At the r2SCAN+rVV10 level, Ag2Zn2Cl7 (C2/m) shows a conduction-band density-of-states effective mass of 3.1 m_0, an effective conduction band density of states (300 K) of 1.4e+20 per cm³, a splitting between the lowest CB and the next like-spin CB of 3.71 eV, an effective mass of holes of 3.9 m_0, a DOS effective mass m*_DOS (holes) of 6.7 m_0 and an effective density of states in the valence band at 300 K of 4.4e+20 per cm³.
At the r²SCAN level, FeZr5 (C2/m, monoclinic) shows an elastic constant C44 of 31.3 GPa, an elastic constant C55 of 43.8 GPa, an elastic constant C66 of 40.7 GPa, an elastic constant C15 of 1.2 GPa, an elastic constant C25 of -7.4 GPa and an elastic constant C35 of 16.1 GPa.
At the r²SCAN level, LaNb2O6Cl (Pnma) shows an elastic constant C44 of 48.6 GPa, an elastic constant C55 of 102 GPa and an elastic constant C66 of 68.4 GPa.
According to r2SCAN+rVV10, NaCs2GeCl5 (Cmc2_1, orthorhombic) has a nearest-neighbour bond length d(Ge–Cl) of 2.38 angstrom, a nearest-neighbour bond length d(Na–Cl) of 2.63 angstrom and a nearest-neighbour bond length d(Cs–Cl) of 3.40 angstrom.
According to r2SCAN+rVV10, AgPSe4 (C2/c, monoclinic) has an E above hull of 99 meV atom⁻¹, a cohesive energy (E_coh) of 2.92 eV/atom and a ρ of 4.57 g/cm³.
At the r²SCAN level, Pd2Co (C2/m, monoclinic) shows an electronic DOS at the Fermi energy of 0.71 per eV per atom.
According to r2SCAN shifted to the HSE06 gap, CaSb2H2F14 (P2_1/c, monoclinic) has a refractive index n for 589 nm light polarised almost normal to the a–b plane of 1.39, a b-axis refractive index at 589 nm of 1.40 and a principal refractive index at 589 nm (10° from a) of 1.41.
At the r²SCAN level, Ni6Sc12Te (Im-3, cubic) shows a V/N of 19.4 Å³ per atom.
At the r²SCAN level, YPtZn (Pnma) shows an elastic constant C11 of 155 GPa, an elastic constant C12 of 103 GPa, an elastic constant C13 of 70.8 GPa, an elastic constant C22 of 143 GPa, an elastic constant C23 of 113 GPa and an elastic constant C33 of 155 GPa.
According to r2SCAN+rVV10, BaSb (P-62m, hexagonal) has an electron effective mass in the ab plane of 1.7 m_0 and an electron effective mass along c of 0.081 m_0.
According to r²SCAN, Na6Si2S7 (C2/c, monoclinic) has a nearest-neighbour bond length d(Si–S) of 2.10 angstrom and a nearest-neighbour bond length d(Na–S) of 2.70 angstrom.
At the r2SCAN+rVV10 shifted to the HSE06 gap level, SrBaSiSe4 (P2_1/m, monoclinic) shows a n∞ of 2.32, an optical permittivity ε_opt of 5.38, an index of refraction n for 589 nm light of 2.44, a Δn (long-wavelength limit) of 0.049, a double refraction for 589 nm light of 0.057 and an Abbe value of 15.
According to r2SCAN+rVV10, Se2Cl2 (P2_1/c, monoclinic) has a VB1–VB2 splitting of 0.00 eV.
According to r²SCAN, AgYCaSe2S (Cmcm, orthorhombic) has a me*[100] of 0.45 m_0, an electron effective mass along b of 1.1 m_0 and an electron effective mass along c of 1.3 m_0.
According to r²SCAN, Mn4P6ON12 (I-43m, cubic) has a CBM effective mass of 1.30 m_0.
According to r²SCAN, WZnCa2O6 (C2/m, monoclinic) has an E above hull of 40 meV atom⁻¹, a cohesive energy (E_coh) of 5.75 eV/atom, a ρ of 6.02 g/cm³ and a formation energy E_f calculated with spin–orbit coupling (SOC) of -2.678 eV/atom.